First-principles data

With r2SCAN meta-GGA, we obtain for chalcopyrite LiAlTe2 a calculated minimum direct energy gap of 2.78 eV. In the lab, MgO (Fm-3m) shows a band gap of 7.6 eV. Calculations on h-MgO in No. 194 with HSE06 hybrid DFT yield a calculated VBM–CBM gap of 5.0 eV. Calculations on KNbO2 in No. 194 with r²SCANh yield a calculated minimum direct energy gap of 2.27 eV and a density of 5.43 g/cm^3. With r2SCAN meta-GGA, we obtain for Rb14Si4Te3F24 in No. 146 a density of 3.36 g/cm^3, an energy relative to competing phases of 0 meV per atom and a cohesive energy of 4.25 eV atom⁻¹. With r2SCAN meta-GGA, we obtain for Nd2Ni12As7 in P-6 (remark: 4f levels left out) a calculated VBM–CBM gap of 0.0 eV. With DD-r²SCANH with spin-orbit coupling, we obtain for Mg5TeSe3S in No. 156 a calculated VBM–CBM gap of 1.1 eV. With r2SCAN meta-GGA, we obtain for the (114) surface of Zr5Ir3Au7 in I4mm a specific surface energy of 1.5 J m-2. With r²SCAN+rVV10, we obtain for Rb2InI3F2 in No. 123 a formation energy from the elements of -1.9 eV atom⁻¹.